First-principles data

Al on Ga's site next to Cd on Ga's site in wurtzite GaN in P63mc (charge 0, spin 1/2, about Cs symmetry, nucleus: Ga with 4 N at 1.92 to 1.96 Å, 5.16 Å from the atom with the most spin, mean of 2 alike) was studied in PBEsol on HSE06 geometries, where its nuclear quadrupole coupling constant (NQCC) of gallium-69 equals -7.28 MHz and its site spin magnetisation (Voronoi-cell integration) equals 0.003 electrons.
The Hf–Fe complex (Hf_{Ga}–Fe_{Ga}) in β-Ga₂O₃ (charge +1, spin 5/2, on the Ga site with 6 O at a mean 2.00 Å and the Ga site with 6 O at a mean 2.00 Å, about C1 symmetry, nucleus: Ga with 4 O at 1.83 to 1.86 Å, 3.29 Å from the atom with the most spin) was studied in DD-PBE0 on HSE06 geometries, where its nuclear quadrupole coupling constant (NQCC) of gallium-69 equals 13.6 MHz and its site spin magnetisation (Voronoi-cell integration) equals 0.006 electrons.